Computed values

CH3CH(CH2)CH3 elimination from surface-bound Al(CH3CH(CH2)CH3)3Cl, giving adsorbed Al(CH3CH(CH2)CH3)2Cl and adsorbed CH3CH(CH2)CH3, on Al-terminated D023 ZrAl3(110); r2SCAN+rVV10//rev-vdW-DF2 (remark: the same calculation in rev-vdW-DF2 missed its lab check; the barrier may be too low, as DFT didn't follow the whole path); activation barrier from the adsorbed reactant 0.44 eV
a-InGaZnO (In:Ga:Zn = 3:2:1), O atom (bonded to 3 In and 2 Zn; 3.63 Å from the defect) at interstitial H (charge +1; as a hydroxyl; nearest metals Ga at 2.3 Å, Zn at 2.5 Å, Ga at 2.7 Å, In at 2.7 Å and Ga at 3.0 Å); DFT (r2SCAN) (remark: such values missed their lab check; a learned potential made the glass); quadrupole coupling C_Q of ¹⁷O 1.24 MHz; field-gradient asymmetry η 0.56
diamond cubic Si (Fd-3m), Te on Si's site next to interstitial O, charge +1, spin 1/2, about Cs symmetry, nucleus: Si with 4 Si at 2.35 to 2.36 Å, 5.75 Å from the atom with the most spin, mean of 2 alike, the lower in isotropic coupling's size of 2 such; r2SCAN on HSE06 geometries (remark: probably depends on the cell's size); net spin on the atom (in its Voronoi cell) 0.009 electrons
Cl-decorated V_N near the interface between SiO2 and the polar GaN surfaces, 1.3 Å into the GaN from interface 1, the Ga face, (0001), of GaN against SiO2; hybrid DFT (HSE06) (remark: one site in one model; the defect moves or rebonds away from this site; includes a wider rearrangement of the stack; a lower state of another sort isn't counted; its rebonding leaves an atom further out short of a bond; not checked against measurements); binding energy (positive if bound) relative to a free Cl atom (Fermi level at the VBM of GaN) 0.52 eV; binding energy (positive if bound) relative to a free Cl atom (Fermi level at mid-gap of GaN) 2.12 eV
wurtzite-type AlN with calcium substituted on 8.33% and zirconium on 8.33% of the cation sites, (0001) film at -3% biaxial strain, one quasi-random Al40Ca4Zr4N48 cell, lowest unconstrained path found for polarization reversal in 48 formula units; HSE06 on r2SCAN+rVV10 geometries; calculated band gap (at the transition state) 3.12 eV
gas-phase ligand-exchange reaction WH2(O)F2 + SiH4 → WH3(O)F + SiH3F; CCSD(T)//ωB97X-D3(BJ) (remark: not checked against measurements); reaction enthalpy at 298 K -40.0 kJ/mol
non-crystalline InGaZnO4 formed by cooling at 3 kelvin per picosecond, O atom (bonded to 1 In, 1 Ga and 1 Zn; to 2 In, 1 Ga and 1 Zn without the defect; 2.44 Å from the defect) at an O vacancy (charge +2; the missing O was bonded to 1 Ga and 2 Zn; nearest metals Zn at 2.1 Å, Ga at 2.1 Å, Zn at 2.9 Å, In at 2.9 Å and Ga at 3.1 Å); LAK on r2SCAN geometries (remark: such values missed their lab check; a learned potential made the glass; includes a lasting rearrangement of the glass); quadrupole coupling C_Q of ¹⁷O -3.89 MHz
bare (100) face of MgO, Cl atom (in Cl3Si; bonded to Si; Cl-Si 2.11 Å) of the adsorbed product of the step Si2Cl6 → SiCl3* + SiCl3* (SiCl3 = trichlorosilyl), coverage 0.71 per nm²; HSE06 ΔSCF on r2SCAN+rVV10 geometries (remark: its lab check passed, but had no case like this; the product may have lower forms); core-level Cl 2p3/2 binding energy (from the vacuum level of the adsorbate-free surface, calibrated to one measured line) 202.97 eV
F⁻ attack on Si(OH)F2-OH with Si–O bond breaking in aqueous medium, 3 further explicit waters, etchant at 1 mol/L, associative path; ωB97M-V/SMD//B3LYP-D4 (remark: this method missed its lab check); gas-phase electronic part of the Gibbs energy barrier at 25 °C 79.7 kJ/mol; continuum solvation part of the Gibbs energy barrier at 25 °C 2.3 kJ/mol; zero-point part of the Gibbs energy barrier at 25 °C -5.0 kJ/mol; thermal enthalpy part of the Gibbs energy barrier at 25 °C -3.4 kJ/mol; entropic (-TΔS) part of the Gibbs energy barrier at 25 °C 7.7 kJ/mol
wurtzite BeO (P63mc), Li on Be's site, net spin 2 μB at charge +1 and 1 μB at charge 0; HISS (remark: such values missed their lab check); effective phonon energy (charge +1, along the +1/0 configuration coordinate) 87 meV; relaxation energy (charge 0, from the geometry of charge +1) 1.58 eV; Huang Rhys factor (charge 0, from the geometry of charge +1) 15; effective phonon energy (charge 0, along the +1/0 configuration coordinate) 99 meV; emission width at 0 K (electron capture at charge +1) 0.89 eV
stepwise complex formation reaction [RuI(H2O)5]²⁺ + I⁻ ⇌ [RuI2(H2O)4]⁺ + H2O in aqueous medium; ωB97M-V/C-PCM//B3LYP-D4 with no outer waters (remark: the same calculation in ωB97M-V/SMD missed its lab check); log10 of the binding constant at 25 °C 11.5
bare Si0.5Ge0.5(100), with buckled dimers (p(2×2)), Si atom (bonded to 3 H and N; one of 3 alike) of intact adsorbed trisilylamine, coverage 0.82 per nm²; PBEsol ΔSCF on r2SCAN+rVV10 geometries (remark: not checked against measurements; one random arrangement of the alloy; at best metastable, as a reacted form is lower); core-level Si 2p3/2 binding-energy shift (relative to Si bonded to 3 H and N in gaseous SiH3(NSi2H6)) -0.67 eV
C-type Y2O3, vacancy-vacancy pair (V_{O}–V_{Y}), charge 0, spin 1/2, on the Y site with 6 O at a mean 2.28 Å, about C1 symmetry, nucleus: O with 3 Y at 2.28 to 2.39 Å, with the most spin; hybrid DFT (HSE06) (remark: this charge is never the stable one); net p spin on the atom (in its PAW sphere) 0.693 electrons
reaction Ru(C2H5)Cp(CO)2* → Ru(C2H5)(CO)2* + (Cp)* on Ru(0001) precovered with 10.1 H per nm², 1.59 nm² cell; RPBE//rev-vdW-DF2 (remark: the barrier may be too high, as the path starts above the reactants' lowest state; the search may have missed a lower arrangement of the layer; DFT didn't follow the whole path); activation barrier from the adsorbed reactant 1.48 eV; energy of the transition state relative to the gas-phase reactant 1.51 eV
extra W atom in organosilicate glass (SiCOH) with one methyl group to each Si, charge +1, mean over cells' lowest sites; DFT (r2SCAN) (remark: this method missed its lab check; the glass is a bond-switching model); distance from W to its nearest atom 1.68 Å
the reaction SiH3CH3* → SiH2CH3* + H* on Ru/Si-terminated CsCl-type RuSi(110) precovered with 6.2 CO per nm², 0.97 nm² cell; rev-vdW-DF2; Si-H distance in the transition state (breaking bond) 3.36 Å; magnitude of the transition state's imaginary frequency (rigid slab) 406 cm-1; net Bader charge on the adsorbate in the transition state -0.21 e; zero-point correction to the forward barrier -0.05 eV
antipolar orthorhombic (Pbca) Hf0.5Zr0.5O2 with Ba on 3.12% of the cation sites and compensating vacancies on 1.56% of the O sites, clamped to the polar phase's (001) plane at -2% biaxial strain, in its own lowest orientation, one quasi-random Zr16Hf15BaO63 cell; DFT (r2SCAN) (remark: not checked against measurements); shortest edge of the pseudocubic cell 4.953 Å; middle edge of the pseudocubic cell 5.183 Å; longest edge of the pseudocubic cell 5.285 Å
a-GaZnO (Ga:Zn = 1:2), O atom (bonded to 1 Ga and 2 Zn; to 1 Ga and 3 Zn without the defect; 3.22 Å from the defect) at an O vacancy holding two H (charge +2; as one H on metal and a hydroxyl; the missing O was bonded to 4 Zn; nearest metals Zn at 1.8 Å, Zn at 1.9 Å, Zn at 2.1 Å, Zn at 2.4 Å and Zn at 3.4 Å); DFT (r2SCAN) (remark: such values missed their lab check; a learned potential made the glass); quadrupole coupling C_Q of ¹⁷O 4.67 MHz; field-gradient asymmetry η 0.31
rhombohedral perovskite AlLaO3, Cu substituting for Al, net spin 1 μB at charge +1 and 2 μB at charge 0; HSE06 + one-dimensional multiphonon theory (remark: from an extrapolated curve; such values missed their lab check badly, and real capture can be far faster); direct multiphonon capture cross-section at 300 K (hole capture at charge 0) 5.7e-17 cm²; direct multiphonon capture cross-section at 150 K (hole capture at charge 0) 2.3e-17 cm²; direct multiphonon capture cross-section at 450 K (hole capture at charge 0) 1.1e-16 cm²; direct multiphonon capture coefficient at 300 K (hole capture at charge 0) 4.1e-10 cm³/s; activation energy of the capture cross-section near 300 K (hole capture at charge 0) 0.04 eV
a-InGaZnO (In:Ga:Zn = 3:1:1), In atom (bonded to 6 O; 3.97 Å from the defect) at interstitial H (charge -1; as H on metal; nearest metals Ga at 1.8 Å, In at 1.9 Å, Zn at 3.0 Å, In at 3.4 Å and In at 3.4 Å); DFT (r2SCAN) (remark: such values missed their lab check, which had only other elements; a learned potential made the glass; usually not the lowest form at this charge); quadrupole coupling C_Q of ¹¹⁵In 118 MHz; field-gradient asymmetry η 0.88
monoclinic HfO2(001) after amination, bearing bridging NH2 at 3.8 nm⁻² and bridging OH at 3.8 nm⁻², band of the N-H stretch of NH bonded to three Hf (one mode per cell) at the reacting site after the step N-H* + HfCl4 → N-HfCl3* + HCl, 1.1 nm² cell; r2SCAN+rVV10 (remark: not checked against measurements; the product may have lower forms); infrared intensity (per cell, field normal to the surface) 0.1 km/mol
polar orthorhombic (Pca21) Hf0.75Zr0.25O2 with Mg on 6.25% of the cation sites and compensating vacancies on 3.12% of the O sites, stress-free, one quasi-random Hf23Zr7Mg2O62 cell, single domain, axis 1 the long one and 3 along the polarization as counted from fluorite; DFT (r2SCAN) (remark: not checked against measurements); piezoelectric constant e33 -0.75 C/m²; piezoelectric constant e31 -1.04 C/m²; piezoelectric constant e32 -1.09 C/m²; piezoelectric constant e15 -0.07 C/m²; piezoelectric constant e24 0.63 C/m²
gaseous MoSCl4, name: tetrachlorosulfidomolybdenum; binary-encounter-Bethe (BEB) theory on G0W0 levels//ωB97X-D3(BJ) (remark: not checked against measurements); total electron-impact ionization cross section at 100 eV 21.2 Å²; total electron-impact ionization cross section at 200 eV 16.3 Å²; total electron-impact ionization cross section at 500 eV 9.34 Å²; total electron-impact ionization cross section at 1000 eV 5.60 Å²
(111)-oriented polar orthorhombic Hf0.5Zr0.5O2 (space group Pca2_1) between short-circuited (0001)-oriented ruthenium electrodes, 6 cation planes thick, ordered alloy, hcp Ru strained to fit the film, abrupt single-domain model, polarization counted from cubic fluorite, with Sc in place of all the outermost cations and 1/2 O removed for each outermost cation at its top interface; RPBE on r2SCAN+rVV10 geometries (remark: not checked against measurements; such voltages were far off in lab checks, mostly with the wrong sign); built-in voltage (top electron barrier minus bottom, at zero displacement field) 0.25 V